Simulation summary

crystal; case; functional; remark; result
amorphous In-Ga-Zn-O (In:Ga:Zn = 5:1:6); "H atom (neighbours Ga at 1.58 Å (which has 3 O); nearest O at 2.71 and 2.82 Å) at an O vacancy holding two H (charge +1; as one H on metal and a hydroxyl; the missing O was bonded to 2 In and 1 Ga; nearest metals Ga at 1.9 Å, In at 2.4 Å, In at 2.5 Å, Zn at 3.2 Å and Zn at 3.7 Å)"; LAK on r2SCAN geometries; "not checked against measurements; a learned potential made the glass; this form is never the stable one in HSE06"; "A_iso(¹H) 36.8 MHz; smallest-magnitude eigenvalue of the ¹H hyperfine matrix 31.4 MHz; ¹H hyperfine coupling tensor principal component (intermediate in magnitude) 32.4 MHz; A_max(¹H) (hyperfine principal value of largest magnitude) 46.6 MHz"
amorphous In-Ga-Zn-O (In:Ga:Zn = 1:2:1); "H atom (no metal; nearest O at 2.44 and 2.65 Å; H at 0.748 Å) at an O vacancy holding two H (charge +1; as H2; the missing O was bonded to 1 In, 1 Ga and 1 Zn; nearest metals Ga at 2.0 Å, Zn at 2.0 Å, In at 2.9 Å, Ga at 3.1 Å and Ga at 3.2 Å)"; r2SCAN meta-GGA; "not checked against measurements; a learned potential made the glass; this form is never the stable one in HSE06"; "A_iso(¹H) 42.7 MHz; smallest-magnitude eigenvalue of the ¹H hyperfine matrix 40.1 MHz; ¹H hyperfine coupling tensor principal component (intermediate in magnitude) 41.8 MHz; A_max(¹H) (hyperfine principal value of largest magnitude) 46.3 MHz"
a-InGaZnO4 at a low density of 5.24 g/cm³; "H atom (neighbours Zn at 1.74 Å (which has 3 O), Zn at 1.76 Å (4 O); nearest O at 2.39 and 2.49 Å) with the most spin in its sphere at interstitial H (charge 0; as H on metal; nearest metals Zn at 1.7 Å, Zn at 1.8 Å, In at 3.0 Å, Zn at 3.1 Å and Ga at 3.5 Å)"; HSE06 on r2SCAN geometries; "a learned potential made the glass; the structure isn't a minimum in HSE06; this form is never the stable one in HSE06"; "A_iso(¹H) 853 MHz; smallest-magnitude eigenvalue of the ¹H hyperfine matrix 851 MHz; ¹H hyperfine coupling tensor principal component (intermediate in magnitude) 852 MHz; A_max(¹H) (hyperfine principal value of largest magnitude) 856 MHz"
Ga2O3 in the amorphous phase; "H atom (neighbours Ga at 1.54 Å (which has 3 O), Ga at 1.93 Å (4 O); nearest O at 2.38 and 2.50 Å) at an O vacancy holding one H (charge 0; as H on metal; the missing O was bonded to 3 Ga; nearest metals Ga at 1.4 Å, Ga at 1.8 Å, Ga at 2.6 Å, Ga at 3.4 Å and Ga at 3.5 Å)"; LAK on r2SCAN geometries; "not checked against measurements; a learned potential made the glass; this form is never the stable one in HSE06"; "A_iso(¹H) 2 MHz; smallest-magnitude eigenvalue of the ¹H hyperfine matrix 0.4 MHz; ¹H hyperfine coupling tensor principal component (intermediate in magnitude) 0.9 MHz; A_max(¹H) (hyperfine principal value of largest magnitude) 4.8 MHz"
amorphous In-Ga-Zn-O (In:Ga:Zn = 2:1:3); "H that isn't a hydroxyl's at interstitial H (charge 0; with a neutral H atom or a hole on O)"; LAK on r2SCAN geometries; "a learned potential made the glass; such forms are almost never the stable ones; most sites ionize in HSE06"; "mean ¹H A_iso over 4 sites 607 MHz; lowest ¹H Fermi contact hyperfine coupling among 4 sites 397 MHz; ¹H isotropic hyperfine parameter (upper end of the range over 4 sites) 929 MHz; standard deviation (1σ) of the ¹H isotropic hyperfine coupling constant over 4 sites 247 MHz"
amorphous In-Ga-Zn-O (In:Ga:Zn = 5:1:3); "H atom (neighbours Zn at 1.79 Å (which has 4 O), In at 1.96 Å (5 O); nearest O at 2.33 and 2.41 Å) with the most spin in its sphere at interstitial H (charge 0; as H on metal; nearest metals Zn at 1.8 Å, In at 2.0 Å, In at 2.7 Å, Zn at 2.9 Å and Zn at 3.6 Å)"; r2SCAN meta-GGA; "a learned potential made the glass; the structure isn't a minimum in HSE06; this form is never the stable one in HSE06"; "A_iso(¹H) 719 MHz; smallest-magnitude eigenvalue of the ¹H hyperfine matrix 716 MHz; ¹H hyperfine coupling tensor principal component (intermediate in magnitude) 718 MHz; A_max(¹H) (hyperfine principal value of largest magnitude) 724 MHz"
amorphous In-Ga-Zn-O (In:Ga:Zn = 1:1:2); "H atom (neighbours Zn at 1.75 Å (which has 5 O); nearest O at 2.28 and 2.49 Å) with the most spin in its sphere at interstitial H (charge 0; as H on metal; nearest metals Zn at 1.7 Å, Zn at 2.3 Å, In at 2.7 Å, Ga at 2.7 Å and Zn at 3.0 Å)"; HSE06 on r2SCAN geometries; "a learned potential made the glass; this form is never the stable one in HSE06"; "A_iso(¹H) 1054 MHz; smallest-magnitude eigenvalue of the ¹H hyperfine matrix 1051 MHz; ¹H hyperfine coupling tensor principal component (intermediate in magnitude) 1055 MHz; A_max(¹H) (hyperfine principal value of largest magnitude) 1058 MHz"
amorphous In-Ga-Zn oxide (In:Ga:Zn = 2:3:1); "H atom (neighbours In at 1.80 Å (which has 4 O), Zn at 1.92 Å (4 O); nearest O at 2.66 and 2.70 Å) at an O vacancy holding one H (charge 0; as H on metal; the missing O was bonded to 1 In, 1 Ga and 1 Zn; nearest metals In at 1.9 Å, Zn at 2.1 Å, Ga at 2.3 Å, In at 3.3 Å and In at 3.4 Å)"; LAK on r2SCAN geometries; "not checked against measurements; a learned potential made the glass; it may ionize in a larger cell; this form is never the stable one in HSE06"; "A_iso(¹H) 198 MHz; smallest-magnitude eigenvalue of the ¹H hyperfine matrix 194 MHz; ¹H hyperfine coupling tensor principal component (intermediate in magnitude) 195 MHz; A_max(¹H) (hyperfine principal value of largest magnitude) 205 MHz"
amorphous In-Ga-O with In:Ga = 1:5; "H atom (neighbours Ga at 2.18 Å (which has 4 O); nearest O at 2.31 and 2.44 Å) with the most spin in its sphere at interstitial H (charge 0; as H on metal; nearest metals Ga at 2.2 Å, In at 2.8 Å, Ga at 2.8 Å, Ga at 3.0 Å and Ga at 3.1 Å)"; r2SCAN meta-GGA; "a learned potential made the glass; the structure isn't a minimum in HSE06; this form is never the stable one in HSE06"; "A_iso(¹H) 1285 MHz; smallest-magnitude eigenvalue of the ¹H hyperfine matrix 1281 MHz; ¹H hyperfine coupling tensor principal component (intermediate in magnitude) 1283 MHz; A_max(¹H) (hyperfine principal value of largest magnitude) 1292 MHz"
amorphous Ga-Zn-O with Ga:Zn = 1:5; "H atom (neighbours Zn at 1.68 Å (which has 3 O), Zn at 1.75 Å (3 O); nearest O at 2.90 and 2.93 Å) at an O vacancy holding one H (charge 0; as H on metal; the missing O was bonded to 1 Ga and 2 Zn; nearest metals Zn at 1.8 Å, Zn at 2.1 Å, Zn at 2.7 Å, Zn at 2.8 Å and Ga at 2.8 Å)"; r2SCAN meta-GGA; "not checked against measurements; a learned potential made the glass; the structure isn't a minimum in HSE06; this form is never the stable one in HSE06"; "A_iso(¹H) 6.3 MHz; smallest-magnitude eigenvalue of the ¹H hyperfine matrix 5.2 MHz; ¹H hyperfine coupling tensor principal component (intermediate in magnitude) 5.8 MHz; A_max(¹H) (hyperfine principal value of largest magnitude) 7.7 MHz"
amorphous In-Zn-O with In:Zn = 1:2; "H atom (neighbours Zn at 1.82 Å (which has 3 O), In at 1.95 Å (4 O), In at 2.17 Å (5 O); nearest O at 2.73 and 2.76 Å) at an O vacancy holding two H (charge +1; as two H on metals; the missing O was bonded to 2 In and 2 Zn; nearest metals Zn at 1.9 Å, In at 2.1 Å, In at 2.3 Å, Zn at 3.0 Å and Zn at 3.4 Å)"; LAK on r2SCAN geometries; "a learned potential made the glass; this form is never the stable one in HSE06"; "A_iso(¹H) 20.7 MHz; smallest-magnitude eigenvalue of the ¹H hyperfine matrix 17.9 MHz; ¹H hyperfine coupling tensor principal component (intermediate in magnitude) 18.8 MHz; A_max(¹H) (hyperfine principal value of largest magnitude) 25.5 MHz"
amorphous In-Ga-Zn-O (In:Ga:Zn = 3:1:1); "H atom (neighbours Zn at 1.82 Å (which has 3 O), Zn at 1.98 Å (4 O); nearest O at 2.49 and 2.70 Å) with the most spin in its sphere at an O vacancy holding two H (charge +1; as two H on metals; the missing O was bonded to 1 In and 3 Zn; nearest metals Zn at 2.0 Å, Zn at 2.1 Å, In at 2.2 Å, Zn at 2.8 Å and Zn at 3.3 Å)"; HSE06 on r2SCAN geometries; "a learned potential made the glass; the structure isn't a minimum in HSE06; this form is never the stable one in HSE06"; "A_iso(¹H) 771 MHz; smallest-magnitude eigenvalue of the ¹H hyperfine matrix 769 MHz; ¹H hyperfine coupling tensor principal component (intermediate in magnitude) 771 MHz; A_max(¹H) (hyperfine principal value of largest magnitude) 774 MHz"